{"compound": "K3C4S", "space_group": "P3m1, trigonal", "method": "r²SCAN+rVV10", "bulk modulus [GPa]": 39}
{"compound": "NiIr2O6", "space_group": "P4_2/mnm, tetragonal", "method": "r2SCAN meta-GGA", "D_calc [g/cc]": 9.70, "energy relative to the most stable decomposition products [meV per atom]": -29, "crystal binding energy relative to isolated atoms [eV/atom]": 4.96, "Fermi-level density of states [per eV per atom]": 0.49}